DFT results

Crystal; Symmetry; Method; Result
lanthanum magnesium titanate; P21/c, No. 14; r2SCAN+U; computed energy gap 3.80 eV
WTeO6; P21/c, No. 14; r2SCAN+rVV10; heat of formation -1.67 eV per atom
Cd2Zn2TeSe3; C2, No. 5; DFT (r2SCAN); optical dielectric constant calculated with r2SCAN 6.88
SrNi2Si2N (112) surface; I4/mmm, No. 139; BEEF-vdW, on RPBE's structures; "ΔE_ads of O* (DFT, BEEF-vdW) -1.11 eV; ΔE_ads of C* (DFT, BEEF-vdW) 2.35 eV; E_ads(C) − E_ads(O) (BEEF-vdW) 3.46 eV"